Relaxed structures from a DFT study of the gas-phase protolysis CoCl2 + CH3OH → Co(CH3O)Cl + HCl

They can include metastable forms and fragments. Learned potentials proposed many of the starting structures.

A free molecule (1 C, 1 Cl, 1 Co, 3 H and 1 O atoms, quartet), relaxed in ωB97X-D3(BJ):
7
pbc="F F F"
Co 1.524 -0.711 0.784
C -1.041 0.409 -0.419
H -1.075 1.489 -0.193
H -2.034 -0.022 -0.206
H -0.83 0.284 -1.496
O -0.068 -0.226 0.357
Cl 3.526 -1.223 1.173

The reactants' complex (1 C, 2 Cl, 1 Co, 4 H and 1 O atoms, quartet), relaxed in ωB97X-D3(BJ):
9
pbc="F F F"
Co 1.32 0.226 1.265
Cl 0.566 -0.382 3.199
Cl 2.754 0.697 -0.264
C -0.714 -0.078 -1.083
H 0.094 0.436 -1.619
H -0.657 -1.159 -1.285
H -1.689 0.32 -1.398
O -0.508 0.191 0.316
H -1.165 -0.253 0.87
